Q: What does r2SCAN give for Mn4Rh6O19 (P-1, no. 2)?
A: The heat of formation is -1.35 eV atom⁻¹.

Task: estimate the r2SCAN result for NaGa(PO4)F (C2/c, no. 15).
Answer: heat of formation -2.51 eV atom⁻¹

Q: What does r2SCAN give for La2MgRe3 (P63/mmc, no. 194)?
A: The heat of formation is 0.08 eV atom⁻¹.

Task: estimate the r2SCAN result for Au4Ti10N7 (P-3m1, no. 164) (ISPIN = 1).
Answer: heat of formation -1.45 eV atom⁻¹

Q: What does r2SCAN give for Sr10La2Cu3O6N6 (Immm)?
A: The heat of formation is -1.77 eV atom⁻¹.

Task: estimate the r²SCAN+U result for Sc2VO5 (P21/m, no. 11).
Answer: heat of formation -3.35 eV atom⁻¹

Q: What does r2SCAN give for K3SrCaY3Mn4O16 (P-1, no. 2)?
A: The heat of formation is -2.69 eV atom⁻¹.

Q: What does r2SCAN give for LuAP (LuAP)?
A: The heat of formation is -3.61 eV atom⁻¹.

Task: estimate the r2SCAN result for La2Ag2Bi2Ta3Sb3O22 (P23, no. 195).
Answer: heat of formation -2.23 eV atom⁻¹

Q: What does r2SCAN give for Na2USiO6 (P21/m, no. 11)?
A: The heat of formation is -2.85 eV atom⁻¹.

Q: What does r²SCAN+rVV10 give for BaLa5AlO2Te (P4/mmm, no. 123)?
A: The heat of formation is -1.63 eV atom⁻¹.

Q: What does r²SCAN+rVV10 give for AgBe2AlTe4 (I-4)?
A: The heat of formation is -0.40 eV atom⁻¹.

Task: estimate the r2SCAN result for Y2Pd5Si2 (P4/mmm).
Answer: heat of formation -0.90 eV atom⁻¹

Task: estimate the r²SCAN+rVV10 result for Cs2Cu2SnSe2S2 (C2/m, no. 12).
Answer: heat of formation -0.82 eV atom⁻¹

Task: estimate the r2SCAN result for β-lithium nitride.
Answer: heat of formation -0.44 eV atom⁻¹
Experiment gives Li3N (P6/mmm) a formation enthalpy of -0.4274 eV/atom (298.15 K, weighted mean of two determinations, solution calorimetry).

Q: What does r2SCAN give for Nb14CoB30 (P6/mmm)?
A: The heat of formation is -0.70 eV atom⁻¹.

Q: What does r2SCAN give for HfNi12Zn3 (Im-3m)?
A: The heat of formation is -0.20 eV atom⁻¹.

Task: estimate the r²SCAN0 result for Y4AlO6(AsO4) (Cc, no. 9).
Answer: heat of formation -3.33 eV atom⁻¹

Q: What does HSE06 give for Zn2Ta2NF11 (C2)?
A: The heat of formation is -2.81 eV atom⁻¹.

Q: What does r²SCAN+rVV10 give for Zr2O2SeS (P4mm, no. 99)?
A: The heat of formation is -2.74 eV atom⁻¹.

Q: What does r2SCAN give for Ti29TaN31 (P3m1, no. 156)?
A: The heat of formation is -1.87 eV atom⁻¹.

Task: estimate the r2SCAN result for Lu2S3 (lutetium sulfide) (R-3c, no. 167).
Answer: heat of formation -2.31 eV atom⁻¹

Q: What does HSE06+D3 give for Cd2SCl2 (P-3m1, no. 164)?
A: The heat of formation is -1.05 eV atom⁻¹.

Q: What does r²SCAN+U give for Gd3CuO6 (P-1)?
A: The heat of formation is -3.02 eV atom⁻¹.

Task: estimate the r2SCAN result for CsCe12O24 (P2/m, no. 10).
Answer: heat of formation -3.60 eV atom⁻¹

Task: estimate the r²SCAN+rVV10 result for La2MgSnO6 (P21/c, no. 14).
Answer: heat of formation -3.15 eV atom⁻¹

Q: What does r2SCAN give for LiLa4Ni (F-43m)?
A: The heat of formation is -0.10 eV atom⁻¹.

Q: What does r²SCAN+U+rVV10 give for TiO(NO3)2 (titanyl nitrate) (C2/c, no. 15)?
A: The heat of formation is -1.16 eV atom⁻¹.

Q: What does r²SCAN+D4 give for BiRhTe (P3m1, no. 156)?
A: The heat of formation is -0.24 eV atom⁻¹.

Q: What does r2SCAN give for HfSn2O6 (P42/mnm, no. 136)?
A: The heat of formation is -2.48 eV atom⁻¹.

Task: estimate the r2SCAN result for Ni5Sn12 (P4/mmm).
Answer: heat of formation -0.09 eV atom⁻¹

Task: estimate the r2SCAN result for AgNpO4 (Cmmm, no. 65).
Answer: heat of formation -2.02 eV atom⁻¹